{"compound": "orthorhombic Mn2Fe10CoNi", "space_group": "No. 38", "method": "MACE-MPA-0 (machine-learned potential)", "energy of formation [eV/atom]": 0.1}
{"compound": "hexagonal Ag3Sn", "space_group": "No. 194", "method": "hybrid DFT (HSE06)", "remark": "doubtful: it includes the strain energy of another functional's geometry", "energy of formation [eV/atom]": 0.0, "lab value": "Ag3Sn (ε, Pmmn): formation enthalpy = -16.7 kJ/mol, or -0.0433 eV/atom (298 K, nominal composition Ag0.744Sn0.256, tin solution calorimetry)"}
{"compound": "rhombohedral KRbSn2O3", "space_group": "No. 166", "method": "DFT (LDA)", "remark": "doubtful: it includes the strain energy of another functional's geometry", "energy of formation [eV/atom]": -1.6}
{"compound": "monoclinic Sr2Ag2In", "space_group": "No. 15", "method": "DFT (LDA)", "remark": "doubtful: it includes the strain energy of another functional's geometry", "energy of formation [eV/atom]": -0.4}